compound & symmetry & theory & heat of formation [eV/atom] \\
\hline
Hf1 Sn1 Te4 & C2/m & r2SCAN+D3(BJ) & -0.5 \\